We ran TASK on Al$_3$Sr$_3$Si$_2$SbO$_{14}$ in #150 (remark: doubtful) and found that its hole mass (harmonic mean over directions) is 5.191 m_e. When Li$_3$SO$_4$F in #215 is calculated with DFT (PBEsol) (remark: doubtful), the hole mass (harmonic mean over directions) is 4.285 m_e. When Sn$_2$MoS$_2$Se$_4$ in #156 (at a pressure of 3 GPa) is calculated with mBEEF, the reflectance at 589 nm is 28.05 %, the refractive index at 589 nm is 3.134, the extinction coefficient at 589 nm is 0.578, the refractive index at 193 nm is 2.182 and the extinction coefficient at 193 nm is 2.324. When CaYSeS in P4mm is calculated with HSE06 hybrid DFT, the volume is 23.1 Å³/atom.